DFT results

[r2SCAN] Sr2LuTaO6 (R-3): mean atomic volume = 13.9 A^3/atom
[PBE] CeIrCuGe2 (P4/nmm): bulk elastic modulus = 121 GPa
[r2SCAN+rVV10 with independent particles and HSE06's gap, at 589 nm] Ba2LaInSe5 (Cmc2_1), gap: HSE06, wavelength: 589, thickness: 500: refractive index n (λ = 589 nm) = 2.76, birefringence value (Δn) at λ = 589 nm = 0.159
[r2SCAN] Cs2ZrWN4 (I-4): computed bandgap = 2.39 eV
[PBE] lead iodate (Aea2): computed smallest valence-to-conduction band separation at the same k-point = 3.01 eV
[r2SCAN+rVV10] YbBrF (P4/nmm): density = 7.82 g cm⁻³, energy relative to the most stable decomposition products = -63 meV/atom, cohesive energy (E_coh) = 4.73 eV/atom
[r2SCAN fit to orders] Cs2Co3S4 (Ibam), transition: Néel: Weiss temperature θ from a fit to spin-configuration energies = -920 K
[r2SCAN+rVV10] Cs4CrP2Cl2 (C2/m) (remark: the magnetic order is undecided): maximum magnetic moment on an individual atom = 2.34 Bohr magnetons, spontaneous magnetization = 0.07 T, magnitude of the spin polarization at the Fermi level = 100 %, energy of the lowest non-ferromagnetic order relative to the ferromagnetic state = 0.0 meV per magnetic atom
[r2SCAN] K4MnO3I2 (C2/m): density = 2.74 g cm⁻³, energy relative to the most stable decomposition products = 11 meV/atom, cohesive energy (E_coh) = 3.60 eV/atom
[a search for the first reaction (r2SCAN), in part estimated by learned potentials] CaU2N4 (R-3m) (remark: the crystal is unstable): energy released upon reaction with solid Fe = 0.11 eV/atom
[r2SCAN] sodium trichloride (Pc): mean atomic volume = 27.8 A^3/atom
[r2SCAN+rVV10] KBaMg3As3 (P3m1): density = 3.51 g cm⁻³, energy relative to the most stable decomposition products = 108 meV/atom, cohesive energy (E_coh) = 3.16 eV/atom
[r2SCAN] Ni2ZnGe (Fm-3m): density = 8.99 g cm⁻³, energy relative to the most stable decomposition products = 48 meV/atom, cohesive energy (E_coh) = 3.87 eV/atom, N(E_F) = 0.44 per eV per atom
[r2SCAN] Li2RhIn2 (R-3m): computed bandgap = 0.00 eV
[PBE] Sr2VI6 (R-3): computed bandgap = 1.47 eV
[r2SCAN+U] double perovskite Lu2NiMnO6: formation enthalpy = -2.84 eV/atom